rhombohedral AlGa$_2$Ni$_4$Y (10$\bar{1}$0) [R$\bar{3}$m, rhombohedral], thickness t = 5.8 Å by DFT-HSE06 => work function 4.06 eV
tetragonal Al$_3$Mn$_4$Ta (110) [P4/mmm, tetragonal], thickness t = 4.2 Å by DFT-PBEsol => work function 4.68 eV
Sr3Ca5 [R-3m], (11-20) surface, 10.0 Å film by r²SCAN+SOC => work function 2.70 eV
NbRh5 [Cmmm], (100) surface, 5.7 Å film by DFT-r2SCAN => work function 4.73 eV
hexagonal VTaB$_4$ (11$\bar{2}$0) [P6/mmm, hexagonal], thickness t = 9.1 Å by r²SCAN+D3(BJ)-ATM+SOC => work function 4.95 eV
rhombohedral Cu$_3$Au$_2$ (0001) [R$\bar{3}$m, rhombohedral], thickness t = 7.1 Å by PBEsol+SOC (remark: doubtful) => work function 4.80 eV
tetragonal BiMg$_8$ (001) [I4/mmm, tetragonal], thickness t = 8.9 Å by DFT-r2SCAN => work function 3.76 eV
tetragonal Rh$_3$MnZr$_4$ (110) [P4/mmm, tetragonal], thickness t = 11.4 Å by DFT-r2SCAN => work function 3.83 eV
hexagonal GaSc$_4$GeC$_2$ (11$\bar{2}$0) [P$\bar{6}$m2, hexagonal], thickness t = 4.9 Å by r²SCAN+SOC (remark: doubtful) => work function 3.18 eV
MnAuO3 [P21/m], (100) surface, 13.3 Å film by r²SCAN+rVV10 (remark: not the ground state) => work function 5.62 eV
SnPtO4 [Cmmm], (100) surface, 16.3 Å film by DFT-PBEsol => work function 7.02 eV
tetragonal AlZnY$_2$ (110) [P4/mmm, tetragonal], thickness t = 10.0 Å by r²SCAN+SOC => work function 3.58 eV
orthorhombic Sn$_2$Au$_2$CuAg (110) [Cmme, orthorhombic], thickness t = 5.3 Å by vdW-DF-C09 => work function 4.58 eV
tetragonal ZnCuHf$_4$ (110) [P4/mmm, tetragonal], thickness t = 8.9 Å by vdW-DF => work function 3.54 eV
cubic Ru$_2$TiSi (110) [Fm$\bar{3}$m, cubic], thickness t = 14.7 Å by optB88-vdW => work function 4.60 eV
trigonal Zn$_6$IrCa$_2$ (0001) [P$\bar{3}$m1, trigonal], thickness t = 6.0 Å by DFT-r2SCAN => work function 4.14 eV